Simulation summary

Formula  Symmetry  Case  Theory  Remark  Result
BaCu2GeSe4  P3121  Hg substituting for Cu, 1 in 6  SevenNet-l3i5 (machine-learned potential)  -  substitutional energy 0.29 eV
Hf2AgZn2  P4/mbm  -  HSE06  doubtful: it includes the strain energy of another functional's geometry  formation energy from the elements -0.12 eV atom⁻¹
Y2IrSi2  P4/mbm  (100) surface, 12.9 Å film  optB88-vdW  -  vacuum work function 3.17 eV
IrPTi  P-62m  -  PBEsol  -  polycrystalline shear modulus in the Voigt-Reuss-Hill approximation 101.0 GPa; VRH-averaged elastic modulus E 266.5 GPa; C11 416.5 GPa; C12 185.7 GPa; C13 172.3 GPa; C33 328.6 GPa